DFT-LDA run on Co2Pd3Ni4 (C2/m), (110)-oriented surface, 10.2 Å slab finished: magnetic moment per atom = 0.84 μ_B/atom
hybrid DFT (HSE06) run on Mg2Zn2Sn3HgTe8 (C2) (remark: doubtful: it includes the strain energy of another functional's geometry) finished: ΔH_mix relative to MgZnHg2Te4 (I-42m) and MgZnSn2Te4 (I-42m) = 9.735 meV/atom
N12 run on Ti2Zn5Sn (Pbam), Zr substituting for Ti, 1 in 8 finished: electronic density of states near the Fermi level (within about 0.4 eV) = 0.454 states/eV per atom
DFT (r2SCAN) run on NiZnAs (P4/nmm), (001) surface, 5.5 Å film finished: electronic density of states near the Fermi level (within about 0.2 eV) = 0.837 states/eV per atom
DFT (r2SCAN) run on Ti8C4N3O (R-3m), neutral oxygen self-interstitial (O_i), 32-atom simulation cell, with respect to the elemental phases finished: E_f = 1.91 eV
MS-PBEl run on Ti3Sb (I4/mcm), (101)-oriented surface, 7.0 Å slab finished: electronic density of states near the Fermi level (within about 0.2 eV) = 1.083 states/eV per atom
DFT (PBEsol) run on Ba2Ca2Sn2As3P (Cm) finished: ΔE_f = -0.87 eV atom⁻¹
r2SCAN+D3(BJ) run on γ′-gallium selenide, freestanding sheet, 3L finished: cleaving energy = 0.27 J m⁻²